Calculated properties

The reaction O-H* + Hf(NMe2)4 → O-Hf(NMe2)3* + HNMe2 (Hf(NMe2)4 = tetrakis(dimethylamido)hafnium) at a full inhibitor layer of (dimethylamino)trimethylsilane (bound by SiMe3(NMe2) + H* → SiC3H9* + C2H7N; 2.5 per nm²), less one molecule per cell, on amorphous HfO2 with 6.7 OH per nm² (1.19 nm² cell, gas at 10 Pa) was studied in transition-state theory on ωB97M-V//r²SCAN+rVV10 (remark: not checked against measurements; from a constrained structure, not a true saddle; one patch of a glass that a learned potential made; with estimated vibrations), where its log10 of the net rate per site in s⁻¹, ignoring competing reactions (150 °C) equals 4.1, its log10 of the net rate per site in s⁻¹, ignoring competing reactions (250 °C) equals 4.1 and its log10 of the net rate per site in s⁻¹, ignoring competing reactions (350 °C) equals 4.0.

Within transition-state theory on optB88-vdW//r²SCAN+rVV10, the reaction HfCp2Cl2 → Hf(C5H5)2Cl* + Cl* (HfCp2Cl2 = dichlorobis(cyclopentadienyl)hafnium) on amorphous TiO2 with 4.1 OH per nm² (1.46 nm² cell, gas at 10 Pa) (remark: r2SCAN+rVV10 missed its lab check on sticking probabilities; one patch of a glass that a learned potential made; the product can fall back, so it assumes a further step that takes 1 s) is found to have a log10 of the net rate per site in s⁻¹, ignoring competing reactions (150 °C) of 1.0, a log10 of the net rate per site in s⁻¹, ignoring competing reactions (250 °C) of -0.9, a log10 of the net rate per site in s⁻¹, ignoring competing reactions (350 °C) of -3.2 and a log10 of the net rate per site in s⁻¹, ignoring competing reactions (450 °C) of -4.8.